First-principles data

Crystal  Case  Functional  Remark  Result
Si(100)-(2×1), with one Cl on each dimer atom  etch step (*Si)2(*SiCl)Si• + SF4(g) → (*Si)2(*SiCl)SiF + SF3(g) (the dangling bond taking F from SF4), 1.18 nm² cell  transition-state theory on rev-vdW-DF2//r2SCAN+rVV10  r2SCAN+rVV10 missed its lab check on barriers; its electronic state is in doubt; semilocal DFT tends to lower or remove radicals' barriers  lg(r/s⁻¹) per free surface site at 25 °C, starting from the gas at a pressure of 1 Torr 4.1; lg(r/s⁻¹) per free surface site at 250 °C, starting from the gas at a pressure of 1 Torr 3.2; lg(r/s⁻¹) per free surface site at 600 °C, starting from the gas at a pressure of 1 Torr 2.9; log10(k/s⁻¹) from the adsorbed state at 25 °C 11.2
amorphous SiO₂ surface bearing 4.1 OH per square nanometre  etch step (*O)3SiF + H(g) → (*O)2SiF• + *OH (H• breaking the Si-O back bond, from the O side), at a site where one Si atom starts bonded to F at 1.58, O at 1.60, O at 1.61, O at 1.63 Å, 1.45 nm² cell  transition-state theory on RPBE//r2SCAN+rVV10  r2SCAN+rVV10 missed its lab check on barriers; one patch of a glass that a learned potential made; one site of one small amorphous model; semilocal DFT tends to lower or remove radicals' barriers; the reference surface relaxed to a lower form; the surface is metastable, as it has a lower form  lg(r/s⁻¹) per free surface site at 25 °C, starting from the gas at a pressure of 1 Torr -16.3; lg(r/s⁻¹) per free surface site at 250 °C, starting from the gas at a pressure of 1 Torr -7.0; lg(r/s⁻¹) per free surface site at 600 °C, starting from the gas at a pressure of 1 Torr -2.0
hydroxylated m-HfO₂(-111) with 2.3 terminal and 2.3 bridging OH groups per nm²  reaction O-Hf(C5H5)(NMe2)2* + O3 → O-Hf(NMe2)2(C5H5O3)* (oxidant's insertion; following O-H* + HfCp(NMe2)3 → O-Hf(C5H5)(NMe2)2* + HNMe2; the grafted Hf is bonded to two O of the surface), 1.31 nm² cell  transition-state theory on rev-vdW-DF2//r2SCAN+rVV10  not checked against measurements; a barrierless path may exist; one determinant describes ozone poorly  log rate (base 10, s⁻¹ per free site) with the gas at 1 Torr as the initial state, at 100 °C 1.1; log rate (base 10, s⁻¹ per free site) with the gas at 1 Torr as the initial state, at 200 °C 1.2; log rate (base 10, s⁻¹ per free site) with the gas at 1 Torr as the initial state, at 300 °C 1.3; log rate (base 10, s⁻¹ per free site) with the gas at 1 Torr as the initial state, at 400 °C 1.4; log10(k/s⁻¹) from the adsorbed state at 100 °C 8.2; log10(k/s⁻¹) from the adsorbed state at 200 °C 8.9
F-terminated Si₀.₅Ge₀.₅(100)-(2×1) with one F per dimer atom  etch step (*GeF)(*Si)2SiF + HF(g) → (*Si)2SiF2 + *GeHF (HF breaking the Si-Ge dimer bond), at the Si that starts bonded to F at 1.60, Si at 2.35, Si at 2.36 and Ge at 2.47 Å, whose 2.47 Å bond breaks, 1.22 nm² cell  transition-state theory on RPBE//r2SCAN+rVV10  r2SCAN+rVV10 missed its lab check on barriers; one random arrangement of the alloy  log10 of the rate of passage through the TS in s⁻¹ per free site from the gas-phase reactant at 1 Torr and 25 °C -17.4; log10 of the rate of passage through the TS in s⁻¹ per free site from the gas-phase reactant at 1 Torr and 250 °C -8.7; log10 of the rate of passage through the TS in s⁻¹ per free site from the gas-phase reactant at 1 Torr and 600 °C -3.9
otherwise hydrogen-covered germanium (110) surface  reaction Si3H8(g) → Si2H5* + SiH3* (dissociative adsorption) at two bonded surface atoms (bare Ge and bare Ge), 1.36 nm² cell  transition-state theory on r2SCAN+rVV10  this method missed its lab check on barriers  log rate (base 10, s⁻¹ per free site) with the gas at 1 Torr as the initial state, at 300 °C -2.6; log rate (base 10, s⁻¹ per free site) with the gas at 1 Torr as the initial state, at 400 °C -2.2; log rate (base 10, s⁻¹ per free site) with the gas at 1 Torr as the initial state, at 500 °C -1.8; log10(k/s⁻¹) from the adsorbed state at 300 °C 5.1; log10(k/s⁻¹) from the adsorbed state at 400 °C 6.1; log10(k/s⁻¹) from the adsorbed state at 500 °C 6.9
otherwise H-passivated 4H-SiC(0001) surface with bilayer-high steps  reaction NH3(g) → NH2* + H* (dissociative adsorption) at two neighbouring atoms of a step's edge (bare C and bare C), 2.62 nm² cell  transition-state theory on HSE06-D3(BJ)//r2SCAN+rVV10  r2SCAN+rVV10 missed its lab check on barriers; a spin crossing wasn't calculated  log rate (base 10, s⁻¹ per free site) with the gas at 1 Torr as the initial state, at 1600 °C 4.6